Simulation summary

- 2H-tungsten telluride in #194, temperature: 900, bands: hse06, carriers: electrons, doping: 19: phonons at Γ and the response to a field (r2SCAN+rVV10) low-frequency dielectric constant used as input to AMSET 15.1, effective phonon energy for polar optical scattering 27 meV
- HgAsP in P41212, temperature: 600, bands: hse06, carriers: holes, doping: 19: phonons at Γ and the response to a field (r2SCAN) low-frequency dielectric constant used as input to AMSET 19.9, effective phonon energy for polar optical scattering 9 meV
- Sn3Ir4Ta4Sb in #215: r2SCAN meta-GGA volume per atom 19.8 Å³ per atom
- GaAlP2 in Pmc21: G₀W₀@r2SCAN calculated minimum direct gap minus fundamental gap from G0W0, excluding exciton binding 0.20 eV